Calculated properties

4H-carborundum, defect pair of a vacancy on the Si sublattice and As replacing Si (V_Si–As_Si), 4H polytype, charge -2, spin 1/2, on the quasi-cubic site of Si and the quasi-cubic site of Si, about C1 symmetry, nucleus: C with 3 Si at 1.83 to 1.84 Å, with the most spin; DD-PBE0 on HSE06 geometries; isotropic ¹³C hyperfine coupling a 101 MHz; axial ¹³C hyperfine coupling b (A∥ = a + 2b) 55.5 MHz; net spin on the atom (in its Voronoi cell) 0.630 electrons